{"compound": "GaAlP2", "space_group": "R3m, rhombohedral", "system": "point defect Ga(P)^{×} (next to 3 Al and 1 Ga), 28-atom cell", "method": "LDA", "remark": "doubtful: the moment doesn't fit the electron count, so bands are partly filled on this k-mesh", "net spin magnetization integrated over the cell [μ_B]": 1.536, "largest on-site spin moment [μ_B]": 0.419}
{"compound": "YSi2NbO8", "space_group": "I-4m2, tetragonal", "system": "point defect Ga(Si) (site 1 of 2), 25% Ga", "method": "PBE", "net spin magnetization integrated over the cell [μ_B]": 0.999, "largest on-site spin moment [μ_B]": 0.119}
{"compound": "LiBaGaF6", "space_group": "P312", "system": "neutral H interstitial, 27-atom cell", "method": "RPBE", "net spin magnetization integrated over the cell [μ_B]": 1, "largest on-site spin moment [μ_B]": 0.868}
{"compound": "GeSi11", "space_group": "Cm, monoclinic", "system": "point defect Vac(Si)^{×} (site 11 of 11), 36-atom cell", "method": "SCAN", "remark": "doubtful: the moment doesn't fit the electron count, so bands are partly filled on this k-mesh", "net spin magnetization integrated over the cell [μ_B]": 0.500, "largest on-site spin moment [μ_B]": 0.141}
{"compound": "ScInAlN3", "space_group": "P3m1, trigonal", "system": "point defect Vac(Al)^{×}, 24-atom cell", "method": "mBJ", "net spin magnetization integrated over the cell [μ_B]": 3, "largest on-site spin moment [μ_B]": 0.456}
{"compound": "MoSSe", "space_group": "P3m1, trigonal", "system": "vanadium-for-Mo substitution (site 3 of 4), 25% V", "method": "PBE+D3(BJ)", "remark": "doubtful: the moment doesn't fit the electron count, so bands are partly filled on this k-mesh", "net spin magnetization integrated over the cell [μ_B]": 0.798, "largest on-site spin moment [μ_B]": 0.746}
{"compound": "Cs2SrV4O12", "space_group": "P4/mmm, tetragonal", "system": "point defect F(O) (2-fold site), 8.33% F", "method": "PBE", "net spin magnetization integrated over the cell [μ_B]": 1, "largest on-site spin moment [μ_B]": 0.264}
{"compound": "TiSi2O6", "space_group": "C2, monoclinic", "system": "point defect P(O) (site 3 of 3), 4.17% P", "method": "PBE", "net spin magnetization integrated over the cell [μ_B]": 1, "largest on-site spin moment [μ_B]": 0.353}
{"compound": "Al3As2Sb", "space_group": "Imm2, orthorhombic", "system": "point defect Sn(Sb), 1 in 5", "method": "PBEsol", "remark": "doubtful", "net spin magnetization integrated over the cell [μ_B]": 0.470, "largest on-site spin moment [μ_B]": 0.051}
{"compound": "ilmenite NiTiO3", "space_group": "R-3", "system": "neutral Ti vacancy, 40-atom cell", "method": "r2SCAN", "remark": "not the ground state", "net spin magnetization integrated over the cell [μ_B]": 12, "largest on-site spin moment [μ_B]": 1.607}
{"compound": "GeSi3O8", "space_group": "P2/m, monoclinic", "system": "point defect Vac(Ge)^{×}, 48-atom cell", "method": "PBEsol", "remark": "doubtful: the moment doesn't fit the electron count, so bands are partly filled on this k-mesh", "net spin magnetization integrated over the cell [μ_B]": 2.974, "largest on-site spin moment [μ_B]": 0.299}
{"compound": "SnGeSi2O8", "space_group": "C2", "system": "Fe substituting for Ge, 1 in 4", "method": "PBEsol", "net spin magnetization integrated over the cell [μ_B]": 4, "largest on-site spin moment [μ_B]": 2.743}
{"compound": "Li2TaNbO6", "space_group": "R3, rhombohedral", "system": "point defect Hf(Ta), 1 in 4", "method": "PBE", "net spin magnetization integrated over the cell [μ_B]": 0.999, "largest on-site spin moment [μ_B]": 0.108}
{"compound": "Ge3Si", "space_group": "P6_3mc, hexagonal", "system": "point defect P(Ge) (next to 4 Ge), 1 in 24", "method": "PBEsol", "remark": "doubtful", "net spin magnetization integrated over the cell [μ_B]": 0.180, "largest on-site spin moment [μ_B]": 0.009}
{"compound": "LiCaN", "space_group": "Pnma, orthorhombic", "system": "point defect Ca(Li)^{×}, 24-atom cell", "method": "rSCAN", "net spin magnetization integrated over the cell [μ_B]": 0.926, "largest on-site spin moment [μ_B]": 0.106}
{"compound": "Gd4TiO4Se4", "space_group": "C2/m, monoclinic", "system": "point defect Cl(Se) (6-fold site), 12.5% Cl", "method": "r2SCAN", "remark": "doubtful", "net spin magnetization integrated over the cell [μ_B]": 56.33, "largest on-site spin moment [μ_B]": 6.847}